DFT results

Compound; Case; Theory; Remark; Result
the reaction Rh(C2H4)2(acac)* → Rh(C2H4)(acac)* + C2H4* on Rh(111) precovered with 5.7 NH per nm²; 1.57 nm² cell, acac: acetylacetonate; RPBE//rev-vdW-DF2; "the barrier may be far too high, as the path may not begin at the reactant's lowest pose; DFT didn't follow the whole path; it binds differently on the clean surface; the clean surface's value is doubtful"; change in transition-state energy from the clean surface, with both energies relative to the gas 2.20 eV
OH-terminated α-cristobalite SiO2(101) with 4.9 single Si-OH groups per nm²; loss peak (mostly the O-H stretch of weakly hydrogen-bonded OH bonded to Si) in the infrared difference spectrum (after less before, reacting groups only, field normal to the surface, 20 cm-1 line width) of the step O-SiMe3* + Sn(NMe2)4 → O-Sn(NMe2)3* + SiMe3(NMe2) (earlier: SiMe3(NMe2) binds at O-H and loses NMe2 as HNMe2), cell covering 1.6 square nanometres; r²SCAN+rVV10; "not checked against measurements; the product may have lower forms"; IIR lost per cell (one line of equal height) 27 km/mol